Calculated properties

crystal  symmetry  method  intrinsic spin Hall conductivity calculated with HSE06 [ħ/e S/cm]  HSE06 intrinsic SHC for a spin current polarized along its flow direction [ħ/e S/cm]
BaPd3Sn2  #183  HSE06, intrinsic part, bands filled at 300 K  169  129
rock-salt HfC  Fm-3m  HSE06, intrinsic part, bands filled at 300 K  -378  0
CaScPt2  #123  HSE06, intrinsic part, bands filled at 300 K  250  135
hexagonal palladium monotelluride  -  HSE06, intrinsic part, bands filled at 300 K  38  38
V2MoRu  #225  HSE06, intrinsic part, bands filled at 300 K  -183  0
ScHf2Sb  #82  HSE06, intrinsic part, bands filled at 300 K  -240  180
RhPdB  #43  HSE06, intrinsic part, bands filled at 300 K  102  225
gallium antimonide (GaSb)  -  HSE06, intrinsic part, bands filled at 300 K  0  0
B2 LuAu  -  HSE06, intrinsic part, bands filled at 300 K  294  0
CdPo  F-43m  HSE06, intrinsic part, bands filled at 300 K  -3  0
Bi3Se2S2  #12  HSE06, intrinsic part, bands filled at 300 K  74  173
B2 ScRh  -  HSE06, intrinsic part, bands filled at 300 K  -140  0
HfGe  #62  HSE06, intrinsic part, bands filled at 300 K  -1327  192
Sb4Te3  R-3m  HSE06, intrinsic part, bands filled at 300 K  200  63
Hf3SnN  #63  HSE06, intrinsic part, bands filled at 300 K  -843  233
BiTeSe  #12  HSE06, intrinsic part, bands filled at 300 K  -12  46